{"compound": "SnGe₄S₂Se₃", "space_group": "R3m, rhombohedral", "method": "PET-OMat-S (machine-learned potential)", "GH [GPa]": 19.85, "polycrystalline Young's modulus (Hill) [GPa]": 49.92, "elastic stiffness coefficient c11 [GPa]": 77.76, "elastic stiffness coefficient c12 [GPa]": 22.08, "elastic stiffness coefficient c13 [GPa]": 25.93, "elastic stiffness coefficient c33 [GPa]": 32.92}
{"compound": "half-Heusler NbIrGe", "space_group": "F-43m", "method": "LDA", "GH [GPa]": 82.79, "polycrystalline Young's modulus (Hill) [GPa]": 220.4, "elastic stiffness coefficient c11 [GPa]": 299.7, "elastic stiffness coefficient c12 [GPa]": 176.4, "elastic stiffness coefficient c44 [GPa]": 100.8}